Simulation summary

Task: estimate the r2SCAN result for ordered Sc0.75In0.25N [Cmmm].
Answer: energy relative to the C2/m ordering with 46% unlike pairs -4.479 meV per atom